Relaxed structures from a DFT study of these cases:
- a Si dangling bond (backed by three C) with N in place of the Si near the interface of SiO2 on 4H-SiC(11-20)
- a Si dangling bond (backed by three C) near the interface of SiO2 on 4H-SiC(11-20)

They can include metastable forms and reference structures, such as a clean host or a free molecule. Learned potentials proposed many of the starting structures, and made any amorphous part.

A periodic cell (C80H3NO57Si105, charge -1, net moment 1 μB), relaxed in HSE06:
246
Lattice="10.6618 0 0 0 10.0772 0 0.455 0.5969 26.1351" pbc="T T T"
C 8.313 2.016 0.523
Si 2.787 0.152 0.631
C 2.833 2.074 0.609
C 6.418 9.503 0.596
Si 8.139 0.22 0.711
C 4.532 7.065 0.688
Si 6.327 7.59 0.678
Si 1.025 2.61 0.79
C 0.916 4.509 0.797
Si 4.537 5.171 0.76
Si 9.891 5.312 0.814
C 10.047 7.179 0.756
C 1.066 9.496 0.76
N 5.924 2.943 0.934
C 6.245 4.4 0.947
Si 1.163 7.655 0.903
Si 5.477 0.224 2.085
Si 9.008 2.679 2.095
Si 0.114 0.16 2.229
C 5.519 2.205 2.15
Si 3.695 2.685 2.186
C 7.258 7.069 2.227
Si 9.038 7.747 2.239
C 3.689 9.643 2.195
C 9.011 9.623 2.244
C 0.136 2.039 2.292
C 3.648 4.559 2.274
C 9.018 4.585 2.301
Si 1.889 5.16 2.303
Si 7.238 5.174 2.345
Si 3.716 7.728 2.26
C 1.979 7.034 2.389
Si 2.805 0.17 3.743
Si 8.126 0.195 3.748
C 8.144 2.081 3.729
Si 6.372 7.742 3.749
C 6.346 9.643 3.695
C 2.808 2.058 3.752
Si 1.02 2.671 3.798
Si 6.374 2.701 3.763
C 1.009 4.555 3.837
Si 4.571 5.202 3.792
Si 9.902 5.194 3.816
C 4.608 7.104 3.784
C 9.912 7.098 3.793
Si 1.028 7.716 3.829
C 1.031 9.603 3.771
C 6.343 4.579 3.86
Si 0.134 0.166 5.303
Si 5.466 0.171 5.262
C 0.132 2.056 5.335
C 5.467 2.06 5.298
Si 3.692 2.683 5.288
Si 9.018 2.688 5.284
C 3.685 4.574 5.33
C 9.014 4.577 5.349
Si 1.911 5.201 5.342
Si 7.243 5.217 5.349
C 7.25 7.117 5.309
Si 3.698 7.726 5.308
Si 9.024 7.734 5.312
C 3.691 9.613 5.292
C 9.014 9.623 5.301
C 1.922 7.096 5.355
Si 2.8 0.168 6.828
Si 8.129 0.172 6.83
C 2.798 2.062 6.834
C 8.128 2.065 6.838
Si 6.352 2.686 6.838
C 4.587 7.101 6.845
Si 6.359 7.733 6.835
C 6.351 9.619 6.822
Si 1.02 2.684 6.859
C 1.022 4.573 6.879
C 6.353 4.577 6.877
Si 4.58 5.207 6.855
Si 9.911 5.208 6.862
C 9.915 7.105 6.856
Si 1.029 7.726 6.866
C 1.022 9.615 6.851
C 5.46 2.064 8.385
C 10.788 2.064 8.406
Si 3.682 2.685 8.367
Si 9.013 2.689 8.377
C 3.69 4.574 8.394
C 9.021 4.578 8.396
Si 1.917 5.206 8.401
Si 7.247 5.209 8.395
C 1.922 7.102 8.401
C 7.252 7.104 8.377
Si 3.697 7.725 8.37
Si 9.026 7.73 8.38
C 3.686 9.613 8.373
C 9.014 9.618 8.377
Si 5.461 10.247 8.362
Si 10.791 10.248 8.382
C 2.787 2.057 9.899
C 8.119 2.065 9.92
Si 1.013 2.688 9.943
Si 6.344 2.687 9.925
C 1.03 4.576 9.944
C 6.36 4.576 9.935
Si 4.585 5.204 9.921
Si 9.917 5.208 9.917
C 4.593 7.097 9.897
C 9.925 7.104 9.917
Si 1.034 7.729 9.925
Si 6.367 7.728 9.905
C 1.014 9.621 9.927
C 6.346 9.618 9.909
Si 2.792 10.242 9.906
Si 8.123 10.247 9.906
Si 3.667 2.679 11.425
C 7.282 7.104 11.436
Si 3.706 7.712 11.42
Si 9.052 7.735 11.449
C 3.679 9.603 11.447
C 9.007 9.622 11.445
Si 5.443 10.251 11.44
C 5.443 2.066 11.471
C 10.771 2.08 11.507
Si 9.002 2.691 11.453
C 3.697 4.562 11.458
C 9.035 4.579 11.452
Si 1.931 5.21 11.471
Si 7.258 5.207 11.458
C 1.932 7.103 11.456
Si 10.782 10.258 11.463
C 2.733 2.034 12.905
C 4.652 7.035 12.892
Si 6.385 7.739 12.943
C 8.083 2.047 12.985
Si 6.329 2.686 13.024
C 1.082 4.622 13.044
C 6.379 4.57 13.012
Si 4.598 5.158 12.997
Si 9.951 5.232 12.96
C 9.956 7.114 12.994
Si 1.076 7.744 13.003
C 0.999 9.62 12.999
C 6.305 9.63 12.975
Si 2.766 10.232 12.977
Si 8.084 10.227 12.973
Si 1.015 2.723 13.053
Si 3.569 2.596 14.422
Si 8.976 2.733 14.429
Si 3.861 7.685 14.386
C 9.035 4.612 14.467
Si 7.283 5.302 14.487
C 2.079 7.21 14.525
C 7.261 7.163 14.492
Si 9.022 7.701 14.514
C 3.714 9.526 14.473
C 8.987 9.558 14.455
Si 10.696 10.218 14.496
C 5.356 2.042 14.551
C 10.72 2.04 14.582
C 3.725 4.498 14.582
Si 1.994 5.329 14.588
Si 5.445 10.223 14.561
H 8.494 9.935 15.357
H 2.879 2.086 15.623
O 4.76 7.274 15.723
O 5.48 2.69 15.847
O 6.429 5.01 15.848
O 0.961 5.064 15.814
O 9.699 6.923 15.838
O 0.561 9.466 15.846
O 3.058 9.486 15.78
O 6.2 9.471 15.815
Si 10.016 5.316 15.899
O 8.455 2.344 15.95
O 0.333 2.438 15.969
Si 4.99 4.274 15.981
Si 6.295 7.827 15.964
Si 1.788 8.414 15.951
Si 9.685 2.81 16.928
O 9.604 4.428 17.201
O 1.673 7.633 17.347
O 4.363 4.58 17.421
O 6.935 7.5 17.42
O 9.684 2.072 18.325
Si 1.72 7.831 18.949
Si 7.155 8.109 18.922
Si 4.542 4.296 18.995
O 8.593 8.862 18.986
O 3.279 8.128 19.231
O 5.852 9.039 19.154
O 3.938 2.868 19.346
O 0.6 8.934 19.331
O 6.103 4.308 19.368
O 3.811 10.496 19.699
O 3.752 5.395 19.848
O 1.403 6.508 19.831
Si 9.318 2.125 19.898
Si 4.419 9.048 19.894
Si 9.817 9.214 20.011
O 7.769 2.467 20.125
O 7.184 7.057 20.134
Si 3.317 1.776 20.331
O 1.718 1.95 20.31
O 9.669 0.671 20.447
O 10.185 3.217 20.698
Si 6.874 3.691 20.655
Si 2.473 5.725 20.775
Si 0.991 2.987 21.317
O 1.768 4.402 21.341
O 7.742 4.863 21.316
O 9.74 8.42 21.4
O 4.602 8.635 21.437
Si 7.178 6.342 21.59
O 5.824 3.238 21.764
O 3.726 1.843 21.886
O 3.025 6.607 22.017
O 5.662 6.355 22.168
Si 4.413 7.356 22.409
Si 5.042 2.227 22.735
O 8.128 6.989 22.709
O 0.991 2.345 22.797
Si 8.998 8.338 22.832
O 5.934 0.93 22.998
O 7.982 9.541 23.137
O 4.392 7.872 23.929
Si 7.218 0.642 23.953
O 8.133 1.965 23.973
O 10.143 8.239 23.973
O 4.63 2.916 24.121
O 10.032 3.742 24.148
Si 0.86 3.142 24.201
O 2.259 4 24.342
O 7.557 4.435 24.521
Si 8.643 3.212 24.899
Si 3.663 3.662 25.164
Si 3.951 8.333 25.406
Si 10.287 8.927 25.427
O 6.472 10.433 25.384
O 7.353 7.242 25.548
O 3.856 9.969 25.499
O 9.09 9.99 25.548
O 0.863 2.4 25.634
O 4.282 5.117 25.564
Si 7.689 5.618 25.615
O 0.934 9.924 25.562
O 2.463 7.727 25.722
O 9.31 5.595 25.758
H 1.893 5.507 26.06

A periodic cell (C80H3NO57Si105, charge -2), relaxed in HSE06:
246
Lattice="10.6618 0 0 0 10.0772 0 0.455 0.5969 26.1351" pbc="T T T"
C 8.347 1.998 0.519
Si 2.788 0.165 0.634
C 2.83 2.078 0.604
C 6.424 9.482 0.598
Si 8.139 0.224 0.711
C 4.513 7.079 0.683
Si 6.314 7.574 0.674
Si 1.033 2.606 0.804
C 0.911 4.507 0.809
Si 4.524 5.172 0.777
Si 9.883 5.302 0.819
C 10.04 7.174 0.757
C 1.064 9.498 0.764
Si 1.156 7.657 0.906
N 5.548 3.041 0.968
C 6.195 4.406 0.953
Si 5.491 0.219 2.085
Si 3.81 2.745 2.088
Si 9.005 2.667 2.088
Si 0.11 0.163 2.231
C 5.541 2.145 2.19
C 7.251 7.056 2.227
Si 9.028 7.741 2.237
C 3.692 9.642 2.193
C 9.008 9.616 2.246
C 0.136 2.038 2.302
C 3.633 4.595 2.301
C 9.006 4.578 2.306
Si 1.883 5.163 2.316
Si 7.213 5.154 2.333
Si 3.711 7.734 2.256
C 1.97 7.039 2.39
Si 2.809 0.198 3.729
Si 8.125 0.193 3.745
C 2.81 2.075 3.731
C 8.155 2.077 3.742
Si 6.371 7.734 3.746
C 6.35 9.627 3.704
Si 1.039 2.667 3.796
Si 6.377 2.683 3.753
C 0.999 4.555 3.847
Si 4.566 5.204 3.791
Si 9.895 5.188 3.813
C 4.607 7.106 3.786
C 9.908 7.094 3.795
Si 1.025 7.72 3.825
C 1.034 9.605 3.773
C 6.337 4.567 3.864
Si 0.136 0.168 5.298
Si 5.466 0.166 5.256
C 0.134 2.055 5.342
C 5.471 2.052 5.302
Si 3.689 2.678 5.258
Si 9.024 2.683 5.283
C 3.685 4.572 5.337
Si 1.912 5.198 5.338
Si 7.242 5.207 5.343
C 7.251 7.107 5.313
Si 3.697 7.729 5.3
Si 9.022 7.73 5.308
C 3.69 9.615 5.29
C 9.017 9.618 5.305
C 9.012 4.573 5.354
C 1.922 7.095 5.356
Si 2.803 0.169 6.818
Si 8.13 0.169 6.825
C 2.803 2.062 6.834
C 8.128 2.061 6.845
Si 6.351 2.68 6.832
Si 4.579 5.202 6.849
C 4.587 7.099 6.845
Si 6.36 7.728 6.83
C 6.353 9.614 6.826
Si 1.025 2.681 6.854
C 1.023 4.571 6.883
C 6.352 4.572 6.881
Si 9.912 5.204 6.857
C 9.917 7.101 6.858
Si 1.03 7.725 6.861
C 1.025 9.613 6.853
C 5.461 2.06 8.389
C 10.79 2.062 8.409
Si 3.684 2.682 8.359
Si 9.014 2.685 8.373
C 3.692 4.571 8.397
C 9.023 4.574 8.399
Si 1.918 5.203 8.397
Si 7.248 5.204 8.389
C 1.923 7.1 8.402
C 7.253 7.1 8.38
Si 3.699 7.723 8.364
Si 9.028 7.726 8.375
C 3.687 9.611 8.373
C 9.017 9.615 8.38
Si 5.463 10.243 8.357
Si 10.794 10.246 8.376
C 2.789 2.055 9.9
C 8.121 2.062 9.923
Si 1.015 2.685 9.939
Si 6.345 2.683 9.921
C 1.031 4.574 9.946
C 6.362 4.572 9.937
Si 4.587 5.2 9.917
Si 9.919 5.205 9.913
C 4.596 7.094 9.898
C 9.927 7.101 9.919
Si 1.036 7.727 9.921
Si 6.37 7.725 9.9
C 1.016 9.618 9.928
C 6.349 9.615 9.91
Si 2.794 10.24 9.9
Si 8.126 10.244 9.902
Si 3.669 2.676 11.421
Si 9.003 2.687 11.45
C 7.285 7.101 11.437
Si 3.709 7.71 11.416
Si 9.055 7.732 11.445
C 3.681 9.6 11.447
C 9.01 9.619 11.446
Si 5.445 10.248 11.437
C 5.445 2.063 11.473
C 10.773 2.077 11.508
C 3.699 4.559 11.46
C 9.037 4.576 11.453
Si 1.933 5.207 11.468
Si 7.26 5.204 11.454
C 1.934 7.101 11.457
Si 10.785 10.255 11.459
C 2.735 2.032 12.905
C 4.655 7.033 12.892
Si 6.388 7.737 12.94
C 8.084 2.044 12.988
Si 1.017 2.72 13.05
Si 6.33 2.683 13.021
C 1.084 4.619 13.045
C 6.381 4.567 13.014
Si 4.601 5.155 12.994
Si 9.953 5.228 12.957
C 9.959 7.111 12.995
Si 1.079 7.742 13
C 1.002 9.617 12.999
C 6.308 9.627 12.975
Si 2.769 10.229 12.973
Si 8.087 10.224 12.97
Si 3.571 2.594 14.42
Si 8.979 2.729 14.428
Si 3.864 7.683 14.384
C 9.037 4.61 14.467
Si 7.285 5.3 14.485
C 2.082 7.207 14.526
C 7.264 7.16 14.492
Si 9.024 7.698 14.511
C 3.717 9.524 14.472
C 8.99 9.555 14.454
Si 10.699 10.215 14.493
C 5.358 2.04 14.551
C 10.723 2.037 14.58
C 3.728 4.496 14.582
Si 1.996 5.326 14.585
Si 5.447 10.22 14.557
H 8.498 9.932 15.358
H 2.885 2.085 15.624
O 4.762 7.273 15.724
O 5.483 2.688 15.847
O 6.431 5.008 15.848
O 0.963 5.063 15.814
O 9.701 6.92 15.838
O 0.564 9.465 15.845
O 3.06 9.485 15.779
O 6.202 9.47 15.814
Si 10.019 5.313 15.896
Si 1.79 8.413 15.949
O 8.461 2.341 15.953
O 0.338 2.436 15.967
Si 4.992 4.272 15.98
Si 6.298 7.825 15.963
Si 9.693 2.808 16.927
O 9.609 4.427 17.201
O 1.675 7.635 17.347
O 4.362 4.578 17.419
O 6.939 7.498 17.418
O 9.698 2.07 18.324
Si 1.718 7.841 18.95
Si 7.154 8.106 18.924
Si 4.543 4.307 18.997
O 8.59 8.862 18.987
O 5.85 9.036 19.144
O 3.27 8.165 19.229
O 0.589 8.937 19.325
O 3.918 2.893 19.36
O 6.106 4.305 19.356
O 3.852 10.524 19.71
O 3.766 5.425 19.835
O 1.411 6.516 19.829
Si 9.329 2.13 19.898
Si 4.425 9.06 19.9
Si 9.812 9.215 20.017
O 7.78 2.478 20.109
O 7.178 7.056 20.133
O 1.725 1.934 20.325
O 9.666 0.673 20.446
Si 3.326 1.788 20.354
Si 6.878 3.693 20.649
O 10.2 3.219 20.692
Si 2.484 5.732 20.772
Si 1.001 2.985 21.326
O 1.787 4.397 21.314
O 7.743 4.868 21.306
O 9.74 8.421 21.402
O 4.607 8.633 21.435
Si 7.176 6.344 21.596
O 5.825 3.236 21.747
O 3.733 1.859 21.905
O 3.027 6.614 22.012
O 5.661 6.359 22.17
Si 4.413 7.362 22.422
O 8.133 6.989 22.703
Si 5.053 2.245 22.756
O 0.998 2.353 22.801
Si 8.998 8.341 22.841
O 5.943 0.946 23.008
O 7.973 9.541 23.124
O 4.381 7.891 23.928
Si 7.228 0.643 23.967
O 8.152 1.958 23.97
O 10.147 8.243 23.972
O 4.651 2.966 24.119
O 10.04 3.74 24.148
Si 0.872 3.152 24.214
O 2.271 4.008 24.331
O 7.562 4.415 24.524
Si 8.656 3.199 24.921
Si 3.674 3.686 25.183
Si 3.941 8.347 25.416
Si 10.28 8.925 25.436
O 6.473 10.424 25.385
O 3.84 9.985 25.487
O 9.074 9.976 25.54
O 0.884 2.401 25.634
O 4.234 5.172 25.563
Si 7.673 5.583 25.641
O 7.344 7.216 25.551
O 0.919 9.931 25.569
O 2.449 7.739 25.716
O 9.304 5.586 25.762
H 1.892 5.507 26.076

A periodic cell (C80H3NO57Si105, charge +2), relaxed in HSE06:
246
Lattice="10.6618 0 0 0 10.0772 0 0.455 0.5969 26.1351" pbc="T T T"
Si 2.81 0.126 0.621
C 2.83 2.053 0.58
C 7.743 2.202 0.606
C 6.391 9.449 0.581
Si 4.562 5.098 0.748
C 4.553 6.995 0.68
C 10.033 7.231 0.733
Si 6.315 7.555 0.682
Si 8.041 0.192 0.771
Si 1.021 2.638 0.762
C 0.943 4.534 0.784
Si 9.933 5.358 0.777
C 1.08 9.51 0.75
C 6.37 4.288 0.88
Si 1.17 7.665 0.888
N 6.523 2.821 1.095
C 5.64 2.141 2.007
Si 5.502 0.134 2.109
Si 3.718 2.689 2.141
Si 0.126 0.159 2.219
C 7.262 7.068 2.22
Si 9.048 7.761 2.236
C 3.712 9.635 2.186
C 8.998 9.663 2.245
C 0.112 2.048 2.254
Si 9.054 2.761 2.264
C 3.683 4.542 2.263
C 9.045 4.621 2.281
Si 1.912 5.17 2.295
Si 3.733 7.697 2.256
Si 7.289 5.2 2.369
C 1.988 7.04 2.374
Si 2.82 0.16 3.744
C 2.849 2.053 3.702
C 8.138 2.083 3.741
C 6.364 9.629 3.703
Si 8.139 0.181 3.789
Si 1.04 2.683 3.793
Si 6.403 2.721 3.839
C 1.03 4.561 3.819
C 6.353 4.572 3.822
Si 4.572 5.205 3.803
Si 9.938 5.228 3.836
C 4.616 7.096 3.78
C 9.921 7.12 3.782
Si 1.047 7.725 3.83
Si 6.376 7.726 3.773
C 1.038 9.615 3.752
Si 0.15 0.166 5.314
Si 5.466 0.155 5.282
C 0.153 2.058 5.312
C 5.463 2.051 5.277
Si 3.687 2.688 5.293
Si 9.048 2.702 5.333
C 3.695 4.573 5.32
C 9.028 4.583 5.33
C 1.927 7.1 5.346
C 7.261 7.113 5.305
Si 3.702 7.723 5.322
Si 9.036 7.737 5.329
C 3.695 9.611 5.284
C 9.027 9.627 5.304
Si 1.923 5.208 5.353
Si 7.26 5.224 5.367
Si 2.806 0.166 6.842
C 2.806 2.061 6.818
C 8.136 2.066 6.833
C 4.593 7.102 6.839
C 1.03 9.617 6.843
C 6.359 9.62 6.817
Si 8.137 0.17 6.853
Si 1.032 2.688 6.873
Si 6.365 2.692 6.859
C 1.031 4.575 6.869
C 6.36 4.576 6.861
Si 4.584 5.21 6.868
Si 9.925 5.216 6.881
C 9.923 7.108 6.851
Si 1.038 7.729 6.879
Si 6.363 7.731 6.854
C 5.465 2.063 8.372
C 10.796 2.066 8.395
Si 3.688 2.688 8.376
Si 9.024 2.693 8.398
C 3.697 4.575 8.386
C 9.027 4.579 8.388
Si 1.924 5.21 8.415
Si 7.255 5.213 8.409
C 1.927 7.104 8.396
C 7.257 7.105 8.373
Si 3.701 7.726 8.384
Si 9.032 7.731 8.396
C 3.692 9.614 8.368
C 9.021 9.62 8.376
Si 5.465 10.245 8.378
Si 10.798 10.25 8.395
C 2.793 2.059 9.89
C 8.124 2.066 9.915
Si 6.352 2.69 9.936
C 1.035 4.578 9.938
C 6.365 4.577 9.927
Si 4.59 5.206 9.933
Si 9.924 5.212 9.931
C 4.598 7.099 9.895
C 9.929 7.106 9.915
Si 1.038 7.732 9.938
Si 6.37 7.729 9.919
C 1.019 9.623 9.923
C 6.352 9.619 9.906
Si 2.796 10.244 9.919
Si 8.128 10.248 9.922
Si 1.02 2.691 9.954
Si 3.673 2.682 11.432
C 9.038 4.581 11.449
C 7.285 7.106 11.435
Si 3.708 7.715 11.431
C 3.683 9.604 11.446
C 9.012 9.624 11.445
C 5.448 2.068 11.465
C 10.777 2.082 11.501
Si 9.008 2.693 11.463
C 3.701 4.564 11.454
Si 1.935 5.213 11.482
Si 7.262 5.21 11.469
C 1.935 7.106 11.455
Si 9.055 7.737 11.462
Si 5.445 10.253 11.452
Si 10.786 10.26 11.474
C 2.738 2.037 12.9
C 4.654 7.038 12.892
C 8.087 2.049 12.983
Si 6.334 2.689 13.03
C 1.084 4.624 13.043
C 6.381 4.572 13.011
Si 4.601 5.161 13.005
Si 9.955 5.235 12.97
C 9.958 7.116 12.995
Si 1.077 7.747 13.013
Si 6.387 7.742 12.953
C 1.002 9.622 12.999
C 6.307 9.633 12.976
Si 2.768 10.235 12.986
Si 8.086 10.229 12.982
Si 1.021 2.727 13.059
Si 3.571 2.598 14.427
Si 8.981 2.735 14.433
Si 3.861 7.687 14.393
C 9.038 4.614 14.469
Si 7.288 5.305 14.495
C 2.079 7.212 14.528
C 7.263 7.165 14.496
Si 9.023 7.705 14.524
C 3.716 9.529 14.479
C 8.99 9.56 14.457
Si 10.698 10.222 14.504
C 5.359 2.045 14.555
C 10.726 2.042 14.581
C 3.726 4.5 14.58
Si 1.996 5.332 14.596
Si 5.447 10.226 14.572
H 8.496 9.94 15.36
H 2.874 2.082 15.62
O 4.76 7.27 15.724
O 5.478 2.695 15.846
O 0.963 5.065 15.817
O 9.702 6.925 15.841
O 0.563 9.469 15.849
O 3.06 9.485 15.784
O 6.203 9.47 15.819
O 6.43 5.013 15.851
Si 10.02 5.318 15.908
O 8.461 2.341 15.951
O 0.34 2.443 15.963
Si 4.99 4.281 15.982
Si 6.292 7.827 15.968
Si 1.787 8.417 15.959
Si 9.694 2.811 16.923
O 9.606 4.426 17.206
O 4.354 4.591 17.419
O 6.92 7.502 17.431
O 1.664 7.637 17.356
O 9.703 2.067 18.321
Si 7.138 8.127 18.919
Si 4.515 4.268 18.982
Si 1.704 7.81 18.956
O 8.578 8.876 18.99
O 5.828 9.05 19.168
O 4.004 2.787 19.284
O 3.276 8.047 19.26
O 6.065 4.354 19.404
O 0.599 8.928 19.358
O 3.695 10.43 19.732
O 1.357 6.495 19.848
Si 9.297 2.122 19.875
O 3.663 5.283 19.875
Si 4.389 9.016 19.892
Si 9.808 9.226 19.998
O 7.746 2.472 20.086
O 7.181 7.083 20.151
Si 3.28 1.77 20.272
O 1.693 2.026 20.265
O 9.652 0.678 20.457
Si 6.872 3.698 20.636
O 10.128 3.213 20.725
Si 2.413 5.706 20.791
Si 0.945 3.003 21.303
O 7.744 4.858 21.329
O 1.676 4.43 21.442
O 9.705 8.446 21.41
O 4.602 8.617 21.446
Si 7.17 6.339 21.576
O 3.674 1.893 21.841
O 5.876 3.201 21.793
O 3.01 6.583 22.026
O 5.657 6.321 22.17
Si 4.405 7.322 22.379
Si 4.995 2.214 22.674
O 8.1 6.993 22.737
O 0.938 2.313 22.792
Si 8.96 8.349 22.816
O 5.819 0.874 23
O 7.942 9.544 23.2
Si 7.103 0.618 23.923
O 4.41 7.818 23.927
O 7.974 1.988 23.989
O 10.076 8.313 24.004
O 4.612 2.88 24.101
O 9.953 3.701 24.123
Si 0.801 3.1 24.178
O 2.199 3.955 24.373
O 7.497 4.544 24.43
Si 8.514 3.292 24.724
Si 3.633 3.624 25.11
Si 3.957 8.282 25.378
Si 10.294 9.033 25.413
O 6.437 10.449 25.411
O 0.996 9.948 25.533
O 3.88 9.918 25.517
O 4.33 5.036 25.558
Si 7.776 5.673 25.55
O 7.376 7.245 25.551
O 9.199 10.24 25.584
O 0.706 2.451 25.675
O 9.377 5.586 25.704
O 2.464 7.706 25.724
H 1.923 5.524 26.046
